Computed values

With r²SCAN, we obtain for Bi2OSe2 [Pnma] a density of 7.99 g/cm³, an energy above competing phases of 27 meV/atom and a cohesive energy of 3.20 eV/atom.